Computed values

Mg5Rh6Ga in Immm by r²SCAN → imaginary dielectric function ε2 (interband only) at 0.5 eV 54, imaginary dielectric function ε2 (interband only) at 0.75 eV 23, imaginary dielectric function ε2 (interband only) at 1 eV 14, imaginary dielectric function ε2 (interband only) at 1.25 eV 9.1, imaginary dielectric function ε2 (interband only) at 1.5 eV 10, imaginary dielectric function ε2 (interband only) at 2 eV 13
RuLuH4 in Ama2 by r²SCAN → imaginary dielectric function ε2 (interband only) at 3 eV 8.3, imaginary dielectric function ε2 (interband only) at 5 eV 5.3
Cu2Au4Ga in I4/mmm by r²SCAN → imaginary dielectric function ε2 (interband only) at 3 eV 7.9, imaginary dielectric function ε2 (interband only) at 5 eV 5.2
Ca2RuPtSn4 in Amm2 by r²SCAN → imaginary dielectric function ε2 (interband only) at 3 eV 13, imaginary dielectric function ε2 (interband only) at 5 eV 8.3